DFT results

Compound  Symmetry  Case  Functional  Remark  Result
adsorbed copper cluster of 6 atoms on clean α-Al2O3(0001)  -  most favorable adsorption geometry found, cluster unreacted with the surface  r2SCAN+rVV10  this method missed its lab check; the flat form isn't level  energy gain per atom on clustering of isolated adatoms (positive if clustering is favourable) 1.54 eV; E_detach (one atom to an isolated adatom) 2.53 eV; energy per atom above the bulk-metal reference 1.19 eV; Eb = (E_slab + n E_atom − E_cluster/slab)/n 2.95 eV; binding energy relative to separate adsorbed clusters of 4 and 2 atoms (positive if bound) 2.37 eV; binding energy relative to separate adsorbed clusters of 3 and 3 atoms (positive if bound) 3.04 eV
gaseous ZnEt2(NH3)  -  name: amminediethylzinc  PBE0-D3(BJ)//ωB97X-D3(BJ)  not checked against measurements; more diffuse functions might bind the anion more; the ion is at best metastable  vertical detachment energy (VDE) of the anion as a loosely bound fragment complex 0.30 eV
GeAsSe  Pnna, no. 52  Co at an interstitial site (Co_{i}), μi = μi(pure element) for every species  rev-vdW-DF2 with HSE06 band edges  a lower state may be missing; not checked against measurements  energy of defect formation with the Fermi level at the gap centre 1.41 eV; favored charge state for the Fermi level at the gap center 1 e
interstitial chlorine in amorphous indium zinc oxide (In:Zn = 1:3)  -  mean over sites, EF = E_CBM, vs. ½Cl2  HSE06  a learned potential made the glass; not checked against measurements  defect formation energy, q = -1 -0.19 eV
wurtzite AlN co-doped with Mg (16.7% of cation sites) and Zr (16.7% of cation sites)  -  (0001) layer biaxially strained by -1%, one quasi-random Al32Mg8Zr8N48 structure, one polar domain  r2SCAN+rVV10  -  e33 (clamped-ion) -0.54 C m⁻²; ionic contribution to the piezoelectric coefficient e33 2.61 C m⁻²; clamped-ion C33 404 GPa
LaF3 (0001) surface  -  reaction La* + 3 F* + 3 HBr(g) → La vacancy + LaBr3(g) + 3 HF(g) at a top La atom (originally bonded to 9 F), 1.33 nm² surface cell  HSE06-D3(BJ)//r2SCAN+rVV10  r2SCAN+rVV10 missed its lab check on which materials etch  overall ΔE per removed atom 5.60 eV
ScSi  Cmcm, no. 63  C at the Si position (C_{Si})  PBEsol  not checked against measurements  E_f − E_f,min for C sites, Sc-rich limit bounded by zero native defect formation energy 0.00 eV; E_f − E_f,min for C sites, Si-rich limit bounded by zero native defect formation energy 2.02 eV; formation energy relative to the most stable C site, at the midpoint of the chemical potential range 0.32 eV
isolated neutral Si–V diatomic system  -  lowest-energy state found, separate α and β spatial orbitals  scalar-relativistic r2SCAN  -  excess of α over β electrons at an interatomic distance of 0.15 Å 1; excess of α over β electrons at an interatomic distance of 0.2 Å 1; excess of α over β electrons at an interatomic distance of 0.25 Å 1; excess of α over β electrons at an interatomic distance of 0.3 Å 3; excess of α over β electrons at an interatomic distance of 0.35 Å 3; excess of α over β electrons at an interatomic distance of 0.4 Å 1
bare TiN(100)  -  dicarbonyl(methylcyclopentadienyl)(nitrosyl)molybdenum adsorbed on a full inhibitor layer of acetylacetone (enol) (bound by Hacac → C5H7O2* + ½ H2; 3.4 per nm²), less one molecule per cell,, 1.78 nm² cell  r2SCAN+rVV10  not checked against measurements; it binds more strongly between the inhibitors  molecular adsorption energy, E(surface + molecule) − E(surface) − E(molecule) -0.59 eV
layered hexagonal (held flat) ZnO with Mg on 75% of the cation sites  -  stress-free, one quasi-random Mg36Zn12O48 cell  LDA  not checked against measurements  a lattice parameter 3.439 Å; lattice constant c 4.187 Å
amorphous InGaO_x (In/Ga = 1/1)  -  O atom (bonded to 4 In; 3.95 Å from the defect) at an O vacancy (charge 0; the missing O was bonded to 2 In and 1 Ga; nearest metals In at 1.6 Å, In at 1.8 Å, Ga at 2.2 Å, Ga at 3.6 Å and Ga at 3.7 Å)  r2SCAN  not checked against measurements; a learned potential made the glass; with the core hole its sign may differ  O 1s BE shift (initial state only) vs. mean O BE of the defect-free film -0.15 eV; O 1s binding energy shift without final-state effects, relative to the same atom in the absence of the defect -0.19 eV
reduced-density amorphous InGaZnO4 (ρ = 5.53 g cm⁻³)  -  H atom (neighbours Ga at 1.58 Å (which has 3 O); nearest O at 2.50 and 2.59 Å) at an O vacancy holding one H (charge -1; as H on metal; the missing O was bonded to 1 In, 2 Ga and 1 Zn; nearest metals Ga at 1.8 Å, In at 2.5 Å, Ga at 2.5 Å, Zn at 2.7 Å and Zn at 2.9 Å)  LAK on r2SCAN geometries  such values missed their lab check, which had only other elements; a learned potential made the glass; it may ionize in a larger cell; metals trap two of the electrons, and in HSE06 such forms are almost never as stable as charge +1; includes a lasting rearrangement of the glass  ²H QCC (C_Q) 0.073 MHz; electric field gradient asymmetry parameter 0.19